Simulation summary

tetragonal Mg2AgIn(102) (P4/mmm, tetragonal)
functional: RPBE
remark: relaxed again to a volume 8% larger than its try's
RPBE ΔE_ads(*H): 0.12 eV
RPBE adsorption energy of CO: -0.19 eV
RPBE adsorption energy difference ΔE_H − ΔE_CO: 0.31 eV